Computed values

formula  symmetry  case  method  remark  result
TaN  Fm-3m  randomly placed N vacancies, 12.0 per 100 lattice sites, or 24% of the N sites  r²SCAN on PBEsol geometries  the perfect host distorts too  g(EF), electronic density of states per atom at the Fermi level 0.34 states/(eV atom)
pristine W(110)  -  inhibitor layer of pinacolborane (bound by HBpin → BC6H12O2* + ½ H2), lateral cell area: 1.48 nm²  RPBE//r²SCAN+rVV10  r2SCAN+rVV10 missed its lab check on layers' densities and losses; this form may be reached only by further steps  ΔE_rxn per added molecule, 0 → 0.7 nm⁻² -0.19 eV; ΔE_rxn per added molecule, 0.7 → 1.3 nm⁻² -0.05 eV; ΔE_rxn per added molecule, 1.3 → 2 nm⁻² 0.25 eV; ΔE_rxn per added molecule, 2 → 2.7 nm⁻² 1.72 eV